Calculations on HfVCo4 in F-43m with GGA-PBEsol yield a unit-cell parameter a of 6.612 Å.

With r2SCAN meta-GGA, we obtain for Ba3Pt7Sn2 in C2/m, No. 12 a unit-cell parameter a of 10.15 Å, a b-axis lattice constant of 5.858 Å and a length of lattice vector c of 9.440 Å.

With r2SCAN meta-GGA, we obtain for Au substituting for Bi (AuBi) in Mg3Rh3Bi in R-3m, No. 166 (1 in 4) a unit-cell parameter a of 8.863 Å, a length of lattice vector c of 5.372 Å, an average of the 6 shortest interatomic distances from the doping site of 2.749 Å and a relative change in volume per atom of -1.642 %.

With r2SCAN meta-GGA, we obtain for Ge substituting for Al (GeAl) in Zn3Al in I4/mmm, No. 139 (1 in 8) a unit-cell parameter a of 3.915 Å, a length of lattice vector c of 7.808 Å, an average of the 12 shortest interatomic distances from the doping site of 2.799 Å and a relative change in volume per atom of 0.506 %.

Calculations on Sc8C2N3 in C2/m with r2SCAN meta-GGA yield a unit-cell parameter a of 11.29 Å, a b-axis lattice constant of 6.529 Å, a length of lattice vector c of 5.633 Å, a D_calc of 3.606 g/cc, a mean nearest-neighbour (NN) spacing of 2.231 Å and a lattice angle β of the conventional cell of 109.2 °.

With r2SCAN meta-GGA, we obtain for Zn substituting for Ga (ZnGa) in Fe4CoGa in P4/mmm, No. 123 (1 in 4) a unit-cell parameter a of 2.937 Å, a length of lattice vector c of 8.283 Å, an average of the 14 shortest interatomic distances from the doping site of 2.673 Å and a relative change in volume per atom of -0.152 %.

Calculations on Cu substituting for Ir (CuIr) (site 1 of 2) in TaIr in Pmma, No. 51 (1 in 12) with r2SCAN meta-GGA yield a unit-cell parameter a of 13.74 Å, a b-axis lattice constant of 2.858 Å, a length of lattice vector c of 4.819 Å, an average of the 12 shortest interatomic distances from the doping site of 2.807 Å and a relative change in volume per atom of -0.531 %.

With r2SCAN meta-GGA, we obtain for Nb substituting for Ge in Cu2GeTe3 in Cm (1 in 5) a unit-cell parameter a of 7.335 Å, a b-axis lattice constant of 12.67 Å, a length of lattice vector c of 4.283 Å, an average of the 4 shortest interatomic distances from the doping site of 2.655 Å and a relative change in volume per atom of 0.591 %.

Calculations on ordered PtSSe0.8Te0.2 in P3m1, No. 156 with r2SCAN+D3(BJ) yield a unit-cell parameter a of 3.669 Å and a length of lattice vector c of 25.80 Å.

Calculations on Al substituting for Ti in Ti2Ag in I4/mmm (1 in 18) with GGA-PBEsol yield a unit-cell parameter a of 2.897 Å, a length of lattice vector c of 11.82 Å, an average of the 12 shortest interatomic distances from the doping site of 2.837 Å and a relative change in volume per atom of -0.352 %.

Calculations on Bi substituting for Ge (BiGe) (next to 3 Hf and 6 Ru) in HfRuGe in Cc, No. 9 (1 in 12) with r2SCAN meta-GGA yield a unit-cell parameter a of 10.14 Å, a b-axis lattice constant of 11.63 Å, a length of lattice vector c of 6.760 Å, an average of the 9 shortest interatomic distances from the doping site of 2.798 Å and a relative change in volume per atom of 2.090 %.

With r2SCAN meta-GGA, we obtain for Nb5W2 in I4/mmm, No. 139 a unit-cell parameter a of 3.241 Å, a length of lattice vector c of 23.04 Å, a D_calc of 11.42 g/cc, a mean nearest-neighbour (NN) spacing of 2.808 Å and a minimum atomic pair distance r_min of 2.757 Å.

With r2SCAN meta-GGA, we obtain for Lu substituting for Ti (LuTi) in L12 TiRh3 (25% Lu) a unit-cell parameter a of 3.861 Å, an average of the 12 shortest interatomic distances from the doping site of 2.796 Å and a relative change in volume per atom of 3.227 %.

With GGA-PBEsol, we obtain for Ta substituting for Mn in L12 MnPt3 in Pm-3m (1 in 8) a unit-cell parameter a of 3.883 Å, an average of the 12 shortest interatomic distances from the doping site of 2.746 Å and a relative change in volume per atom of 0.860 %.

With r2SCAN meta-GGA, we obtain for W substituting for Sn (WSn) in hexagonal Fe3Sn (1 in 6) (remark: doubtful: the cells may differ in a second way, such as a distortion that only some of them made, so their differences needn't come from the stated change) a unit-cell parameter a of 5.442 Å, a length of lattice vector c of 4.341 Å, an average of the 12 shortest interatomic distances from the doping site of 2.676 Å and a relative change in volume per atom of -1.744 %.

Calculations on Zn substituting for B (site 2 of 2) in GaBP2 in P3m1 (1 in 8) with r2SCAN meta-GGA yield a unit-cell parameter a of 3.538 Å, a length of lattice vector c of 11.94 Å, an average of the 4 shortest interatomic distances from the doping site of 2.277 Å and a relative change in volume per atom of 2.588 %.